Simulation summary

Task: estimate the PBE0 result for a vacancy–arsenic defect pair (Va(O)–As(Si)) in alpha-quartz SiO₂ (P3₂21) (remark: the host may rearrange around As_Si–v_O(+1)).
Answer: binding energy (positive if they attract) (As_Si(+1) + v_O(0) → As_Si–v_O(+1)) 2.77 eV

Task: estimate the HSE06 hybrid DFT result for Ca6 Se8 Zr1(100) surface (Fm3̄m) (terminated by Se over Ca₄Se₂, from the bulk band edges).
Answer: electron affinity 2.9 eV